Computed values

Mn4CoNi15 [P4/mmm, #123] by PET-OMat-S (machine-learned potential) -> shear modulus (Hill average) 90.74 GPa, Young's modulus (Hill average) 232.9 GPa, elastic constant C11 249.4 GPa, elastic constant C12 144.3 GPa, elastic constant C13 144.4 GPa, elastic constant C33 249.3 GPa
TaW6 [I4/mmm, #139] by EAM (force field) -> shear modulus (Hill average) 141.6 GPa, Young's modulus (Hill average) 365.1 GPa, elastic constant C11 465.9 GPa, elastic constant C12 199.8 GPa, elastic constant C13 201.3 GPa, elastic constant C33 462.2 GPa
SrMg2H6 [P-31m] by PBEsol -> shear modulus (Hill average) 20.86 GPa, Young's modulus (Hill average) 52.99 GPa, elastic constant C11 76.34 GPa, elastic constant C12 26.09 GPa, elastic constant C13 22.96 GPa
MgAsSe3 [R-3, #148] by PET-OMAD-S+D3(BJ) (machine-learned potential) -> shear modulus (Hill average) 22.17 GPa, Young's modulus (Hill average) 54.53 GPa, elastic constant C11 90.67 GPa, elastic constant C12 20.99 GPa, elastic constant C13 16.41 GPa, elastic constant C33 39.27 GPa